Simulation summary

orthorhombic Zr2PbSrSe6 (Pmn2_1, no. 31); sX-LDA; calculated E_gap: 0.9 eV
TlInAs2P4Se12 (P1); HSE; energy relative to the composition-weighted average of TlAsP2Se6 and InAsP2Se6 in their P21 forms: 0.093 meV atom⁻¹
(100)-oriented orthorhombic AlGa2Ru3 surface (Cmmm, no. 65), 4.2 Å thick layer; r²SCAN; specific surface energy: 2.2 J m⁻²
monoclinic Ru7Nb6Ta (C2/m, no. 12); HSE (remark: doubtful: it includes the strain energy of another functional's geometry); formation energy: -0.5 eV per atom
monoclinic CdTlFBr2 (P2_1/m, no. 11); HSE; calculated smallest valence-to-conduction band gap at the same k-point: 4.250 eV
monoclinic Au5Hf (C2/m, no. 12), neutral gold vacancy defect (site 3 of 3), 36 atoms per supercell; BEEF-vdW; mean density of states in a window of roughly ±0.4 eV centred on EF: 0.449 states/eV per atom
(010)-oriented monoclinic ZnAgAu6Ba2 surface (C2/m, no. 12), 13.8 Å thick layer; LDA; mean density of states in a window of roughly ±0.2 eV centred on EF: 0.329 states/eV per atom
Rb3NiO2 (P42/mnm), Co substituting for Ni, 1 in 4; HSE; cell length a: 6.298 angstrom; c lattice constant: 7.419 angstrom; average of the 2 shortest interatomic distances from the doping site: 1.752 angstrom; ΔV_atom/V_atom: 0.312 %
monoclinic CoHf3Si3 (C2/m, no. 12); LAK (remark: doubtful: the average over energy may be far from the value at the Fermi level itself, and can even change the other way); mean density of states in a window of roughly ±0.4 eV centred on EF: 0.449 states/eV per atom
(100)-oriented tetragonal Mn2BaGe2 surface (I4/mmm, no. 139), 4.0 Å thick layer; PBEsol+DMFT; largest screened d-shell local moment in the paramagnetic phase: 3.412 Bohr magnetons; max. instantaneous d moment: 3.576 Bohr magnetons
triclinic MoNbS3Se (P1, no. 1), chlorine at the selenium position, 1/6 substitution; HSE06+D3(BJ); mean density of states in a window of roughly ±0.4 eV centred on EF: 0.291 states/eV per atom
hexagonal Ti3Zr3Ge2P (P-62m, no. 189), neutral germanium vacancy defect, supercell size: 27 atoms, reference: pure elements; r²SCAN; formation energy E_f: 4.5 eV
tetragonal IrLaSiN (P4/nmm, no. 129), antimony at the iridium position, 1/8 substitution; HLE17; mean density of states in a window of roughly ±0.4 eV centred on EF: 0.752 states/eV per atom
tetragonal Ir2TaZr5 (P-4m2, no. 115); BEEF-vdW; calculated E_gap: 0.0 eV
tetragonal Ga3Pt4ScLa2 (P-4m2, no. 115), neutral platinum vacancy defect (site 3 of 3), 30 atoms per supercell; GGA-PBEsol; mean density of states in a window of roughly ±0.4 eV centred on EF: 0.707 states/eV per atom
(10-10)-oriented trigonal Co3Mn2Ge surface (P-3m1, no. 164), 3.5 Å thick layer; r²SCAN; work function φ: 4.3 eV
Ti3Cu2 (I4/mmm), (110) surface, 8.7 Å film; BEEF-vdW; work function φ: 4.3 eV
Sc3TaNb2C6 (C2/m), (010) surface, 4.8 Å film; r2SCAN+SOC; mean density of states in a window of roughly ±0.2 eV centred on EF: 0.480 states/eV per atom
tetragonal Ir5Mg2B2Ge (P4/mbm, no. 127), gallium at the boron position, 1/8 substitution; BEEF-vdW (remark: doubtful: it includes the strain energy of another functional's geometry); substitutional energy: 2.1 eV
heazlewoodite (nickel subsulfide), (0001) surface plane, 9.3 Å thick layer; WC; mean density of states in a window of roughly ±0.2 eV centred on EF: 0.895 states/eV per atom
(100)-oriented tetragonal PtCuCaGe2 surface (I-4m2, no. 119), 6.3 Å thick layer; rev-vdW-DF2 (remark: doubtful: it includes the strain energy of another functional's geometry); specific surface energy: 1.1 J m⁻²
monoclinic Cu2PdSc8 (C2/m, no. 12), neutral copper vacancy defect, 33 atoms per supercell; r²SCAN; average displacement of first-nearest-neighbor atoms away from the defect site: -0.074 angstrom; maximum displacement of a host atom from its unrelaxed position: 0.631 angstrom
(11-20)-oriented rhombohedral Ni3Pd surface (R-3m, no. 166), 5.1 Å thick layer; HSE; net spin moment: 0.7 μB/atom
(010)-oriented monoclinic ReMn3O6 surface (P2_1/c, no. 14), 5.2 Å thick layer; GGA-PBEsol (remark: not the ground state); net spin moment: 1.4 μB/atom